* In2ZrCl6 [P-3m1]: DD-RSH-CAM calculated lowest direct band-gap energy E_dir 4.545 eV
* Hf3Si3N8 [C2], -0.5% biaxial strain in the (001) plane: DFT (PBEsol) calculated lowest direct band-gap energy E_dir 1.710 eV